First-principles data

## Y3Ir7B2 in C2/m, neutral point defect Vac_Y (20-fold site), 36-atom simulation cell
DFT (r2SCAN) results
electronic DOS in a window of about ±0.4 eV centered on the Fermi energy: 0.729 states/eV per atom

## Ca3Au2Zn2Sb4 in P-3m1
hybrid DFT (HSE06) results
electronic DOS in a window of about ±0.4 eV centered on the Fermi energy: 0.073 states/eV per atom